DFT (r2SCAN) run on InGaZnO4 quenched into the amorphous state at 270 K ps⁻¹, O vacancy (charge +1; the missing O was bonded to 1 In, 1 Ga and 2 Zn; nearest metals Ga at 1.8 Å, Zn at 2.1 Å, In at 2.3 Å, Zn at 2.7 Å and Ga at 3.5 Å) (remark: not checked against measurements; a learned potential made the glass; it may ionize in a larger cell; this form is never the stable one in HSE06) finished: standard deviation of the whole ESR pattern from In, Ga and H hyperfine splittings = 45.2 mT, standard deviation of the whole ESR pattern from In, Ga and H hyperfine splittings (without the nucleus that adds most) = 19.7 mT, participation ratio of the spin (as a share of a cell of about 170 atoms) = 0.059
ωB97M-V//r2SCAN+rVV10 run on Sn(NMe2)4 adsorbed on Si(100)-(2×1), with one OH and one H on each dimer, and every OH on the same side of the row, non-dissociative adsorption, θ = 0.85 nm⁻² (remark: not checked against measurements; at best metastable, as a reacted form is lower in r2SCAN+rVV10) finished: adsorption energy (negative if bound) = -1.15 eV
transition-state theory on rev-vdW-DF2//r2SCAN+rVV10 run on amorphous SiO2 surface bearing 4.1 OH groups per nm², bis(dimethylamino)dimethylsilane adsorbed, 1.45 nm² surface unit cell (remark: not checked against measurements; one patch of a glass that a learned potential made; the slab has a lower form) finished: Arrhenius activation energy of molecular desorption (250 °C) = 1.15 eV, log10 of the rate constant of molecular desorption in s⁻¹ (150 °C) = 6.5, log10 of the rate constant of molecular desorption in s⁻¹ (250 °C) = 9.1, log10 of the rate constant of molecular desorption in s⁻¹ (350 °C) = 10.9, log10 of the rate constant of molecular desorption in s⁻¹ (450 °C) = 12.1
PBE0-D3(BJ)/SMD//B3LYP-D4 run on Ge–Si bond oxidation by peracetic acid in water (Ge(GeH3)2(OH)–SiH3 cluster model of SiGe), with 3 extra water molecules treated explicitly, 1 mol L⁻¹ etchant, oxidation via a multistep mechanism (remark: this method missed its lab check; the vibrations don't confirm a saddle; ωB97M-V's barriers for Ge and SiGe are far above those from measured etch rates) finished: Gibbs energy barrier at 25 °C (largest rise from the reactants or any minimum reached first) = 71.4 kJ/mol, log10 of the Eyring rate per bond in s⁻¹ (25 °C, 1 mol/L of etchant) = 0.3